Crystal & Space group & Functional & Remark & Mixing enthalpy with respect to Amm2 KBiHf₂O₆ and Amm2 NaBiHf₂O₆ [meV/atom] \\
\hline
KNaBi₂Hf₄O₁₂ & Pmm2, No. 25 & GGA-PBE & doubtful: it includes the strain energy of another functional's geometry & 0.407 \\